formula  symmetry  system  functional  remark  result
Al5N2As2Sb  R3m  -  r2SCAN  -  DOS near EF (about ±0.2 eV) 0.106 states/eV per atom
HfNb2MoC4  C2/m  +1.5% uniaxial strain parallel to [001]  M06-SX  -  DOS near EF (about ±0.2 eV) 0.254 states/eV per atom
NiAu  R-3m  cell parameters taken from PdAu  WC  -  DOS near EF (about ±0.2 eV) 1.518 states/eV per atom; ⟨vF⟩ 2.613 10⁵ m/s; near-EF spin polarization -72.76 %; largest atomic spin magnetic moment 0.589 Bohr magnetons
TaNbV2Se6  R3  -  HSE06  -  DOS near EF (about ±0.2 eV) 0.221 states/eV per atom; near-EF spin polarization -98.81 %; largest atomic spin magnetic moment 2.283 Bohr magnetons
RhCo6Pd  P-6m2  -  optB86b-vdW  -  DOS near EF (about ±0.2 eV) 0.724 states/eV per atom; near-EF spin polarization -51.37 %; largest atomic spin magnetic moment 1.736 Bohr magnetons
ErPdO2  R-3m  -  PBEsol  doubtful  DOS near EF (about ±0.2 eV) 1.655 states/eV per atom; ⟨vF⟩ 0.849 10⁵ m/s; near-EF spin polarization -86.13 %
Co4AgRu5  P4/mmm  +2% uniaxial strain parallel to [100]  r2SCAN  -  DOS near EF (about ±0.2 eV) 1.235 states/eV per atom; near-EF spin polarization -0.19 %; largest atomic spin magnetic moment 1.556 Bohr magnetons
Li5SbO4  C2/m  -  WC  -  DOS near EF (about ±0.2 eV) 0.303 states/eV per atom
L12 Pt3Ag  Pm-3m  uniaxial strain ∥ [110]: +1%, transverse dimensions constant  r2SCAN  doubtful  DOS near EF (about ±0.2 eV) 0.901 states/eV per atom
TiVO4  I-4m2  -  r2SCAN  -  DOS near EF (about ±0.2 eV) 0.528 states/eV per atom; near-EF spin polarization 99.97 %; largest atomic spin magnetic moment 1.047 Bohr magnetons
FeCo4Zn2Sn  P4/mmm  -  HSE06  -  DOS near EF (about ±0.2 eV) 0.384 states/eV per atom; near-EF spin polarization -41.31 %; largest atomic spin magnetic moment 3.220 Bohr magnetons
Ti2VMo2  R-3m  -  HSE12s  -  DOS near EF (about ±0.2 eV) 0.958 states/eV per atom
Hf3NbCN3  Amm2  -  vdW-DF-cx  -  DOS near EF (about ±0.2 eV) 0.298 states/eV per atom
Mg2Ni3Si  R-3m  -2% uniaxial strain parallel to [0001]  TM  -  DOS near EF (about ±0.2 eV) 0.373 states/eV per atom; strain energy per atom 4.149 meV/atom; axial stress under uniaxial loading (tensile positive) -5.005 GPa
TaNiCo4  F-43m  -  optB88-vdW  -  DOS near EF (about ±0.2 eV) 1.792 states/eV per atom; near-EF spin polarization -65.77 %; largest atomic spin magnetic moment 0.944 Bohr magnetons
CuInSn2O6  R3  +1% uniaxial strain parallel to [11-20]  r2SCAN  doubtful: the average over energy may be far from the value at the Fermi level itself, and can even change the other way  DOS near EF (about ±0.2 eV) 0.708 states/eV per atom